DFT results

- Fe-Pd-Ni compound FePd2Ni5 in I4/mmm, No. 139, neutral Ni monovacancy (V_{Ni}) (next to 4 Fe and 8 Ni), 32-atom cell: DFT-r2SCAN DOS within ~0.4 eV of E_F 0.811 states/eV per atom, spin polarization around the Fermi energy -58.00 %, total magnetization of the cell 27.41 Bohr magnetons, maximum atom-resolved spin moment 3.196 Bohr magnetons
- 1T-HfTe2 in P-3m1, Br substituting for Te, 1 in 18: SOGGA DOS within ~0.4 eV of E_F 0.308 states/eV per atom
- SnSeTe in P21/m, No. 11: vdW-DF3-opt2 DOS within ~0.4 eV of E_F 0.301 states/eV per atom
- La8Ge3Se5 in R-3m, No. 166, S substitutional on Se (S_{Se}) (site 1 of 3), 1 in 10: DFT-PBEsol DOS within ~0.4 eV of E_F 0.342 states/eV per atom
- Sc6SbS4 in P21/m, No. 11: DFT-r2SCAN DOS within ~0.4 eV of E_F 0.586 states/eV per atom
- Ta-Nb-Mn compound TaNb2Mn3 in P4/mmm, No. 123: HSE12s DOS within ~0.4 eV of E_F 0.257 states/eV per atom
- cobalt copper oxide CoCuO3 in R-3, No. 148, neutral Co monovacancy (V_{Co}), 40-atom cell: DFT-PBEsol DOS within ~0.4 eV of E_F 0.813 states/eV per atom, spin polarization around the Fermi energy -4.21 %, total magnetization of the cell 2.866 Bohr magnetons, maximum atom-resolved spin moment 0.478 Bohr magnetons
- Ir-Ni compound Ir4Ni5 in I4/mmm, No. 139, neutral Ir monovacancy (V_{Ir}), 27-atom cell: DFT (LDA) DOS within ~0.4 eV of E_F 1.574 states/eV per atom
- Ta-Ir compound TaIr in Pmma, No. 51: r²SCAN+rVV10+SOC DOS within ~0.4 eV of E_F 0.753 states/eV per atom
- Sc3Ni4Ge2Si2 in Immm, neutral Ge-on-Si antisite, 33-atom cell: MGGAC DOS within ~0.4 eV of E_F 0.475 states/eV per atom
- Zr-Ru-Sn compound Zr6RuSn2 in P-62m, No. 189, neutral Sn monovacancy (V_{Sn}), 27-atom cell: DFT-PBEsol DOS within ~0.4 eV of E_F 1.058 states/eV per atom
- HfTi3N4 in I4/mmm, B substituting for N (next to 1 Hf and 5 Ti), 1 in 16: OFR2 DOS within ~0.4 eV of E_F 0.401 states/eV per atom
- delta′-dititanium nitride in I41/amd, No. 141, Nb substitutional on Ti (Nb_{Ti}), 1 in 20: DFT-PBEsol DOS within ~0.4 eV of E_F 0.476 states/eV per atom
- La-Rh-Sn compound LaRhSn2 in C2/m, No. 12, Ba substitutional on La (Ba_{La}) (14-fold site), 1 in 8: r²SCAN+SOC DOS within ~0.4 eV of E_F 0.488 states/eV per atom
- ZrTiSe2Te2 in P3m1, No. 156, neutral Te monovacancy (V_{Te}) (next to 3 Zr), 24-atom cell: HSE06+D3(BJ) DOS within ~0.4 eV of E_F 0.355 states/eV per atom
- tungsten nickel nitride W3Ni2N in P4132, No. 213: DFT-HSE06 DOS within ~0.4 eV of E_F 0.393 states/eV per atom
- palladium platinum nickel germanide PdPt2NiGe2 in P3m1, No. 156: DFT-HSE06 DOS within ~0.4 eV of E_F 0.269 states/eV per atom
- L12 FePd3 in Pm-3m, No. 221: PBEsol+SOC DOS within ~0.4 eV of E_F 1.042 states/eV per atom, maximum atom-resolved spin moment 3.245 Bohr magnetons, largest single-atom μ_orb (magnitude) 0.074 Bohr magnetons [experimental value: ordered moment 2.7 μB (Cu3Au type, for Fe)]
- magnesium indium oxide Mg3InO in Pm-3m, No. 221: DFT-PBEsol DOS within ~0.4 eV of E_F 0.314 states/eV per atom, maximum zone-centre vibrational frequency of the computational cell 309.2 cm^-1
- Hf3Zr3FeBi2 in P31m, Ti substituting for Zr, 1 in 9: optB88-vdW DOS within ~0.4 eV of E_F 0.868 states/eV per atom
- NbVCu2Ge4 in P4mm, neutral H interstitial, 32-atom cell: DFT-r2SCAN DOS within ~0.4 eV of E_F 0.277 states/eV per atom
- La-Y-Sc compound La12Y3Sc in P4/mmm, No. 123, neutral Y antisite on the La site (Y_{La}) (site 5 of 5), 32-atom cell: r²SCAN+SOC DOS within ~0.4 eV of E_F 1.439 states/eV per atom
- NbTi3O8 in Cm, neutral O vacancy (site 6 of 8), 36-atom cell: DFT-PBEsol DOS within ~0.4 eV of E_F 0.471 states/eV per atom
- zirconium zinc nitride Zr2ZnN in R-3m, No. 166, Hf substitutional on Zr (Hf_{Zr}), 1 in 14: r²SCAN-L DOS within ~0.4 eV of E_F 0.468 states/eV per atom